* CH3CHNCH3 on the Ru/Si-terminated CsCl-type RuSi(110) surface: detailed balance with unit sticking on rev-vdW-DF2 (remark: this method missed its lab check on binding energies) log10 of the desorption rate constant in s⁻¹ (200 °C) 5.9, log10 of the desorption rate constant in s⁻¹ (300 °C) 7.7, log10 of the desorption rate constant in s⁻¹ (400 °C) 9.0
* 7-cation-layer free-standing (0001) slab of hexagonal wurtzite AlN (P63mc), 2×2 cell, with 3 × (OH⁻ added on the positive face and H⁺ added on the negative face) per 33 Å² cell: r2SCAN+rVV10 (remark: not checked against measurements) mean bond length in cation layer 1 (counted from the polarization's positive face) 1.937 Å, mean bond length in cation layer 2 (counted from the polarization's positive face) 1.878 Å, mean bond length in cation layer 3 (counted from the polarization's positive face) 1.891 Å, mean bond length in cation layer 4 (counted from the polarization's positive face) 1.890 Å, mean bond length in cation layer 5 (counted from the polarization's positive face) 1.890 Å, mean bond length in cation layer 6 (counted from the polarization's positive face) 1.891 Å
* AsCV3 (Cmcm), r2SCAN structure, axes a < c < b: r2SCAN+SOC mean Fermi velocity 3.06 ×10⁵ m/s
* decomposition of the TaCl adsorbate to Ta and Cl adatoms on aluminum-terminated Al3Ta(110): RPBE//rev-vdW-DF2 (remark: this method puts whole depositions too far uphill) reaction energy (each species adsorbed separately) 0.90 eV
* complexation of aqueous TaO(OH)3(H2O)2 by C6H6O2 to form Ta(C6H4O2)(OH)3(H2O) plus 2 H2O, ligand, in any protonation state: catecholate: ωB97M-V/SMD//B3LYP-D4 with no outer waters (remark: not checked against measurements, and ωB97M-V/SMD's mean absolute error on binding constants is 8.1 log units) log10 of the equilibrium constant at 25 °C 8.5, standard Gibbs energy of reaction at 25 °C -48.6 kJ/mol
* unsupported 8-cation-layer ZrO2 (110) slab cleaved from the tetragonal P42/nmc phase, indexed on a 3.6 × 3.6 × 5.2 Å cell, in-plane lattice relaxed, with areas as cut, bare: r2SCAN+rVV10 (remark: not checked against measurements) spacing between cation layers 1 and 2 (counted from the surface, mean of both faces) 2.635 Å, spacing between cation layers 2 and 3 (counted from the surface, mean of both faces) 2.591 Å, spacing between cation layers 3 and 4 (counted from the surface, mean of both faces) 2.570 Å, spacing between cation layers 4 and 5 (counted from the surface, mean of both faces) 2.565 Å
* 4H-CSi (P63mc), C_i, 4H polytype, charge +1, spin 1/2, about C1 symmetry, nucleus: Si with 4 C at 1.82 to 1.87 Å, 1.82 Å from the atom with the most spin: hybrid DFT (HSE06) (remark: the isotropic part lacks core polarization) isotropic ²⁹Si hyperfine coupling a -26.0 MHz, axial ²⁹Si hyperfine coupling b (A∥ = a + 2b) -3.68 MHz
* adsorbed (CH3)3CN layer on Mo–N-terminated β-phase Mo2N(001), 1.62 nm² cell: rev-vdW-DF2 (remark: the surface itself rearranges; a forced packing, past saturation) work function (4.9 per nm²) 2.87 eV, mean Bader charge per adsorbate (4.9 per nm²) -0.72 e, work function (5.6 per nm²) 2.65 eV, mean Bader charge per adsorbate (5.6 per nm²) -0.74 e
* Y-doped wurtzite Al0.75Sc0.25N with Y on 4.17% of cation sites, stress-free, one quasi-random Al34Sc12Y2N48 cell: r2SCAN+rVV10 (remark: this method missed its lab check) electromechanical coupling kt² 15.9 %
* COH(a) → CO(a) + H(a) on the Mo(321) facet: rev-vdW-DF2 O-H distance in the transition state (breaking bond) 1.23 Å, magnitude of the transition state's imaginary frequency (rigid slab) 1326 cm-1, net Bader charge on the adsorbate in the transition state -1.12 e, zero-point correction to the forward barrier -0.17 eV
* free pair of neutral tin and lutetium atoms, lowest electronic state found, spin-unrestricted: scalar-relativistic r2SCAN expectation value of S² (1.5 Å apart) 0.76, expectation value of S² (1.6 Å apart) 0.76, expectation value of S² (1.8 Å apart) 0.77, expectation value of S² (2 Å apart) 0.78, expectation value of S² (2.2 Å apart) 0.82, expectation value of S² (2.4 Å apart) 0.83
* (La, Sc) co-substituted perovskite CaTiO3 (2 La on Ca sites and 2 Sc on Ti sites per 8 formula units), one quasi-random cell, stress-free, space group P1, pseudocubic axes a ≤ b ≤ c: PBEsol on r2SCAN+rVV10 geometries (remark: not checked against measurements) mean Born effective charge of La along a 4.19 e, mean Born effective charge of La along b 3.91 e, mean Born effective charge of La along c 4.20 e, mean Born effective charge of Ca along a 2.41 e, mean Born effective charge of Ca along b 2.64 e, mean Born effective charge of Ca along c 2.46 e